At the PET-OMat-S (machine-learned potential) level, Ni3Co2Pt [Pm] shows an E_form of -0.02 eV atom⁻¹.
At the DFT-r2SCAN level, the (110) surface of TaMnFeSn [F-43m] (8.6-Å-thick slab) shows a highest spin moment of any atom of 3.739 Bohr magnetons.
At the TM level, TiCo3Al2 [P4/mmm] shows a density of states within about 0.2 eV of the Fermi energy of 0.429 states/eV per atom, a spin polarization near EF of 74.55 % and a highest spin moment of any atom of 0.528 Bohr magnetons.
At the DFT-HSE06 level, the (100) surface of Cs2PbCl2Br2 [I4/mmm] (14.0-Å-thick slab) shows a calculated Eg of 3.58 eV.
At the DFT-HSE06 level, a substitutional Se impurity at the Te site (Se(Te)) in SnTe2 [Pa-3] (on 1 of 16 sublattice sites) (remark: doubtful: the average over energy may be far from the value at the Fermi level itself, and can even change the other way) shows a density of states within about 0.4 eV of the Fermi energy of 0.264 states/eV per atom.
According to sX-LDA, the (101) surface of NaBeP [P4/nmm] (13.0-Å-thick slab) has a calculated Eg of 0.84 eV.
At the DFT-PBEsol level, Ti6CrMn3Ir2 [Amm2] shows an E_form of -0.53 eV atom⁻¹.
According to DFT-r2SCAN, a neutral Cu vacancy (V(Cu)) (site 5 of 6) in Ag5Cu6Al [Cm] (36-site supercell) has a mean outward relaxation of the nearest neighbours around the defect of -0.004 Å and a maximum host-atom displacement of 0.149 Å.